DFT results

crystal, space group, functional, magnetization M [μB/atom]
Hf3B2N2, "R-3m, rhombohedral", DFT-r2SCAN, 0.00
KNa2PO4, "P21/c, monoclinic", DFT-r2SCAN, 0.00
hafnium titanium boride (HfTi2B6), "P6/mmm, hexagonal", DFT-r2SCAN, 0.00
MgAl7O, P4/nmm, DFT-r2SCAN, 0.00
Ta3O6N, "Cm, monoclinic", DFT-HSE06, 0.00
Al2SiO5, I41/amd, DFT-HSE06, 0.00
rock-salt tin monophosphide, "Fm-3m, cubic", DFT-r2SCAN, 0.00
LiZnInP2, P-4m2, DFT-HSE06, 0.00
Al3BC, "Pnma, orthorhombic", DFT-r2SCAN, 0.00
TlGaAl2As4, Pmn21, r²SCAN+rVV10, 0.00
wurtzite lithium fluoride, -, HSEsol, 0.00
sodium beryllium antimonide (NaBeSb), "P63/mmc, hexagonal", r²SCAN+rVV10, 0.00
barium cuprate, "Cmcm, orthorhombic", r²SCANh, 0.00
Re2OsB6, P63/mmc, DFT-r2SCAN, 0.00
NiS, Fm-3m, DFT-r2SCAN, 0.00
silver magnesium tin sulfide (Ag2MgSnS4), "I-4, tetragonal", r²SCAN+rVV10, 0.00
barium manganese arsenide, "I4/mmm, tetragonal", DFT-r2SCAN, 0.00
sodium neptunium oxide (NaNpO4), "Cmmm, orthorhombic", r²SCAN+U, 0.00
half-Heusler yttrium platinum antimonide, -, DFT-r2SCAN, 0.00
cesium rubidium lead silicide (CsRbPbSi), "I41/a, tetragonal", DFT-r2SCAN, 0.00
Ni2Rh2Ir intermetallic, "C2/m, monoclinic", DFT (LDA), 0.00
NiTi2O5, Cmcm, r²SCAN+U, 0.00
cubic pyrochlore cadmium pyroniobate, -, DFT-r2SCAN, 0.00
Ag2ZnGeTe4, "P3m1, trigonal", HSE06+D3, 0.00
WRe3C2, P-6m2, DFT-r2SCAN, 0.00
MgHfTe2Br2, "P-3m1, trigonal", r²SCAN+D4, 0.00
sulvanite-type copper tantalum telluride, -, DFT-r2SCAN, 0.00
In2Se3, P63mc, optB86b-vdW, 0.00
AcSbTe, P4/nmm, r²SCAN+rVV10, 0.00
CuBS2, "R3c, rhombohedral", DFT-r2SCAN, 0.00
ReIrGeSi2, "Pbcn, orthorhombic", DFT-r2SCAN, 0.00
KTh2Si6N11, "P4bm, tetragonal", DFT-r2SCAN, 0.00